Computed values

According to GGA-PBE, Ga4PAsSb2 in P1 has an a-axis length of 7.243 angstrom, a unit cell dimension b of 8.379 angstrom, a c-axis length of 8.385 angstrom, a density ρ of 5.024 g cm⁻³ and a mean nearest-neighbour (NN) spacing of 2.492 angstrom.
According to r2SCAN meta-GGA, cubic perovskite AlLaO3 has a calculated bandgap energy of 3.95 eV. In the lab, AlLaO3 (perovskite) shows a band gap of 5.6 eV (d-state bandgap).
According to rev-vdW-DF2, Ni7PtSi8 in Cm has an atomic volume of 12.6 A^3/atom.
According to PBE+D3(BJ), O9Sb2Si3 in P63/m has an atomic volume of 13.6 A^3/atom.
According to GGA-PBEsol, GaInSeTe in Ima2 (-1% (001) biaxial strain) has an a-axis length of 6.388 angstrom, a unit cell dimension b of 8.055 angstrom, a c-axis length of 8.176 angstrom, a density ρ of 6.175 g cm⁻³, a mean nearest-neighbour (NN) spacing of 2.680 angstrom and a shortest Ga–X distance (X in the first shell) of 2.438 angstrom.
According to GGA-PBE, Suzuki-type Cl8CoLi6 (-0.8% (111) biaxial strain) has a highest spin magnetic moment among all atomic sites of 2.497 μB, an elastic strain energy of 0.567 meV per atom and a direction-averaged in-plane stress σip (positive for tension) of -0.523 GPa.
At the GGA-PBE level, As2Co2H2O10Pb in C2/m shows an atomic volume of 11.3 A^3/atom.
According to r2SCAN meta-GGA, HfGeO4 in C2/m (on the lattice of HfTiO4) has a mean nearest-neighbour (NN) spacing of 1.835 angstrom and an average distance from the Ge site to its first coordination shell of 1.998 angstrom.
According to rev-vdW-DF2, MnNiP2S6 in C2 (remark: doubtful: the gap is so narrow that the bands may be inverted) has a conduction-band effective mass of 1.08 m0.
According to DFT-LDA, MoS2Se2Sn in Cm has a formation energy from the elements of -0.44 eV/atom.
At the GGA-PBEsol level, C2TaW in Fd-3m (remark: doubtful: it includes the strain energy of another functional's geometry) shows an energy relative to the R-3m ordering of 0.751 meV per atom.
According to PBE+D3, CdSeTeZn in P3m1 (+1.6% strain applied along the [11-20] axis) has a lowest optical phonon frequency at Γ (imaginary shown as negative) of -55.27 cm⁻¹.